Computed values

According to r²SCAN, the neutral hydrogen interstitial in cubic HfCo2 (#227) (24-atom cell) has a mean density of states in a window of roughly ±0.4 eV centred on EF of 0.722 states/eV per atom, a spin polarisation near the Fermi level of -27.12 % and a largest local magnetic moment (spin contribution) of 1.320 μB.
At the GGA-PBEsol level, the (11-20) surface of ScAlN2 (P3m1) (8.3 Å film) shows an EA of 2.2 eV.